Simulation summary

[the study of a defect (r2SCAN, against HSE06's band edges)] TiSnO4 in Cmmm, Pd on Ti's site: defect formation energy at mid-gap under the most favorable growth conditions = 1.08 eV
[r2SCAN+U+rVV10] lanthanum nickel oxide (La4NiO8) in Cmmm, (001) face, no spin (remark: may be polar): surface energy = 1.35 J m⁻²
[r²SCAN] intermetallic Zr4CuAl in P4/mmm: volumetric mass density = 6.30 g/cm³, decomposition energy (negative if stable) = 65 meV per atom, cohesive energy of the solid = 5.24 eV per atom, density of states at the Fermi level = 0.83 per eV per atom
[r2SCAN+rVV10] N6SO2 in C2/c: theoretical E_gap = 3.89 eV